Computed values

fluorinated bixbyite In2O3(111), with 3.4 F per nm², reaction In* + 3 F* + 3 HNMe2(g) → In vacancy + In(NMe2)3(g) + 3 HF(g) at a top In atom (originally bonded to 3 O and 3 F), 1.78 nm² cell
functional: RPBE//r2SCAN+rVV10
remark: r2SCAN+rVV10 missed its lab check on which materials etch
energy of the overall reaction per atom removed: 6.00 eV

CuI(s) (F-43m), etch reaction CuI(s) + TMEDA(g) → CuI(TMEDA)(g) (TMEDA = tetramethylethylenediamine)
functional: r2SCAN+rVV10
energy of the overall reaction per atom removed: 0.38 eV

Cl-terminated m-HfO2(-111) (9.2 Cl nm⁻²), reaction Hf* + 4 Cl* + 2 NMe3(g) → Hf vacancy + HfCl4(NMe3)2(g) at a top Hf atom (originally bonded to 4 O and 3 Cl), A = 1.31 nm² per surface cell
functional: ωB97M-V//r2SCAN+rVV10
remark: not checked against measurements; includes the strain of a crowded layer; may include a rearrangement of the surface
energy of the overall reaction per atom removed: -0.32 eV

bulk GaF3 (R-3c), etch reaction GaF3(s) + 3 HI(g) → GaI3(g) + 3 HF(g)
functional: r2SCAN+rVV10
energy of the overall reaction per atom removed: 1.20 eV

ZnF2(110), reaction Zn* + 2 F* + SiI4(g) → Zn vacancy + ZnFI(g) + SiFI3(g) at a top Zn atom (originally bonded to 5 F), 1.65 nm² cell
functional: ωB97M-V//r2SCAN+rVV10
remark: r2SCAN+rVV10 missed its lab check on which materials etch
energy of the overall reaction per atom removed: 2.31 eV

α-AlF3(01-12) at its fivefold site, reaction Al* + 3 F* + pyridine(g) → Al vacancy + AlF3(py)(g) (py = pyridine) at a top Al atom (originally bonded to 5 F), 1.92 nm² cell
functional: HSE06-D3(BJ)//r2SCAN+rVV10
remark: not checked against measurements
energy of the overall reaction per atom removed: 3.29 eV

FeCl2(10-14), reaction Fe* + 2 Cl* + 2 Hacac(g) → Fe vacancy + Fe(acac)2(g) + 2 HCl(g) at a top Fe atom (originally bonded to 5 Cl), A = 1.50 nm² per surface cell
functional: r2SCAN+rVV10
remark: this method missed its lab check on which materials etch; includes a rearrangement of the surface; the vacancy's form may be peculiar to r2SCAN+rVV10
energy of the overall reaction per atom removed: 1.83 eV

amorphous Al2O3 surface with an F coverage of 7.2 nm⁻², reaction Al* + 3 F* + 3 Hhfac(g) → Al vacancy + Al(hfac)3(g) + 3 HF(g) at a top Al atom (originally bonded to 2 O and 2 F), A = 1.11 nm² per surface cell
functional: ωB97M-V//r2SCAN+rVV10
remark: r2SCAN+rVV10 missed its lab check on which materials etch; one patch of a glass that a learned potential made; the surface is metastable, as it has a lower form
energy of the overall reaction per atom removed: 1.57 eV